[DFT-HSE06] CaMg2P2O8 [P-3, #147]: calculated minimum vertical band gap = 6.804 eV
[OFR2] Cu2CdSnSe2Te2 [Fmm2]: density of states within about 0.4 eV of the Fermi energy = 0.160 states/eV per atom
[DFT-HSE06] Ga2I3 [P21/c, #14], (100) slab, film thickness 12.8 Å: calculated minimum vertical band gap = 2.927 eV
[HSEsol+SOC] Sr2BeP2 [Cmc21], (100) surface, 7.9 Å film: calculated E_gap = 1.5 eV
[N12] Hf3Zr5N8 [R-3m, #166], C dopant on a N site (next to 3 Hf and 3 Zr), 1-in-16 replacement: density of states within about 0.4 eV of the Fermi energy = 0.301 states/eV per atom
[DFT-r2SCAN] In5Al [Fmmm] (remark: doubtful: the k-mesh, or the interpolation on it, may be too coarse): a-axis lattice constant = 9.623 Å, b = 10.15 Å, c lattice constant = 12.55 Å
[DFT-HSE06] La2PdO2 [I4/mmm], (100) surface, 7.9 Å film: calculated E_gap = 0.6 eV
[rVV10] orthorhombic CuGeO3, Co dopant on a Cu site, 1-in-6 replacement (remark: not the ground state): energy of substitution = -0.3 eV
[vdW-DF-C09] Ru6CuRhAl16 [C2/m, #12] (remark: doubtful: it includes the strain energy of another functional's geometry): ΔEf = -0.6 eV atom⁻¹
[AM05] Nb3Ni2 [I4/mmm, #139], (110) slab, film thickness 9.0 Å: work function Φ = 3.9 eV
[DFT-r2SCAN] VPt5Ni6 [Immm, #71], neutral vanadium-on-Pt antisite defect (site 2 of 3), 36-site supercell, all Δμ = 0 relative to the elemental phases: E_f = -1.1 eV
[DFT-HSE06] MoTlOCl4 [C2, #5], sheet, number of layers: 1: maximum spin magnetic moment on a single atom = 0.869 μ_B
[DFT-HSE06] KLaIn2Cl6 [R3, #146], neutral H in an interstitial position, 30-site supercell, all Δμ = 0 relative to the elemental phases: E_f = 1.6 eV
[DFT-PBEsol] Pd3In [Pmmn, #59], Zn dopant on an In site, 1-in-8 replacement: density of states within about 0.4 eV of the Fermi energy = 0.598 states/eV per atom
[DFT-r2SCAN] Sr4Zn [Pm-3m, #221]: density of states within about 0.4 eV of the Fermi energy = 1.257 states/eV per atom
[DFT-HSE06] inverse Heusler Fe2CoAl, (110) slab, film thickness 4.0 Å (remark: doubtful: the run may have ended in a false, metastable or unconverged electronic or spin state): work function Φ = 4.7 eV
[DFT-r2SCAN] Tl2WBr6 [I4/m, #87], (101) slab, film thickness 11.7 Å: mean nearest-neighbour distance = 2.705 Å, z_max − z_min of the slab's atomic positions = 9.054 Å, minimum interatomic distance = 2.503 Å
[HSE12s] Sr3Au4Cu2 [C2/m], (001) surface, 8.4 Å film (remark: doubtful: it includes the strain energy of another functional's geometry): γ_surf = 0.6 J/m^2
[DFT-HSE06] Mg2CdSe3 [Cc, #9], (010) slab, film thickness 19.0 Å: γ_surf = 0.4 J/m^2
[DFT-r2SCAN] TaW5 [C2/m, #12], (100) slab, film thickness 9.5 Å: γ_surf = 4.3 J/m^2
[r2SCAN+SOC] IrPt2 [P-3m1, #164], (10-10) slab, film thickness 7.2 Å (remark: doubtful): density of states within about 0.2 eV of the Fermi energy = 1.242 states/eV per atom
[PBEsol+DMFT] Cr4ZnGaS8 [I-4m2, #119], neutral Zn-on-S antisite defect (next to 3 Cr and 1 Zn), 28-atom supercell: largest paramagnetic-state d-shell local moment at long times = 3.751 μ_B, largest instantaneous d-electron local moment = 3.892 μ_B
[vdW-DF2] CaMg3B16 [Pm, #6]: directional harmonic mean hole mass ⟨1/mh*⟩⁻¹ = 0.381 m_e, MgB4–CaB4 mixing energy (Pnma endmembers as reference) = 18.86 meV atom⁻¹
[rev-vdW-DF2] RhSb3S8 [R-3m, #166]: density of states within about 0.4 eV of the Fermi energy = 0.417 states/eV per atom
[DFT-r2SCAN] tetragonal SiS2, Nb dopant on a Si site, 1-in-8 replacement: net spin magnetization integrated over the cell = 1 μ_B, maximum spin magnetic moment on a single atom = 0.603 μ_B
[DFT-r2SCAN] In4NP2As [Cm, #8], (010) slab, film thickness 4.0 Å: mean nearest-neighbour distance = 2.294 Å, z_max − z_min of the slab's atomic positions = 3.188 Å, minimum interatomic distance = 2.063 Å
[DFT-PBEsol] YInSe3 [R3c], neutral Y vacancy, 30-atom cell, from the pure elements: E_f = 6.1 eV
[DFT-r2SCAN] rock salt YN, Mg dopant on an Y site, 1-in-16 replacement: energy of substitution = 3.8 eV
[r2SCAN+SOC] MgSc5Ir4 [P4/mmm], (101) surface, 12.3 Å film: calculated E_gap = 0.0 eV
[DFT-r2SCAN] W9Mo2Si16 [C2, #5], intermediate pair configuration (remark: doubtful): pair association energy (negative favors association) = -1.429 eV
[r2SCAN+D3(BJ)] Cu2MoBr6 [R-3, #148], sheet, 2L: work function Φ = 6.0 eV
[DFT-HSE06] Sb3Te2Se2 [C2/m, #12], (001) slab, film thickness 14.3 Å: density of states within about 0.2 eV of the Fermi energy = 0.248 states/eV per atom